Calculated properties

formula; space group; system; functional; remark; result
(0 0 1) BaSn2P2 surface; P42mc; -; r²SCAN+rVV10; may be polar; surface energy σ 0.70 J m⁻²
SiO2; Cm; Al at the Si position; r²SCAN, against HSE06's band edges; -; "acceptor ionisation energy (E_A − E_V) 3.09 eV; min(E_T − E_V, E_C − E_T) for the deepest defect level 3.09 eV"
(1 3 1) Y5ScN6 surface; C2/m; -; r²SCAN+rVV10; -; "electron affinity χ from a semilocal functional 2.97 eV; semilocal IP 3.47 eV"
Ho6Cu2In; Immm; -; r²SCAN; -; average volume per atom 25.6 Å³ per atom